Task: estimate the r2SCAN + T-matrix and Boltzmann transport result for interstitial N in 4H-SiC (space group P63mc) (4H polytype, neutral, 1 unpaired electron, 1e20 defects/cm³, averaged over directions) (remark: this method missed its lab check; leaves out scattering by the defect's spin or reorientation).
Answer: lattice thermal conductivity at 300 K with defect scattering from force-constant changes only (defect mass neglected) 252 W/m·K